At the LDA level, Ba2Pd2SiGe5 (space group Amm2) (+3.6% shear strain between [010] and [100]) shows an average DOS within approximately ±0.2 eV of the Fermi level of 0.341 states/eV per atom and a shear stress of 1.360 GPa.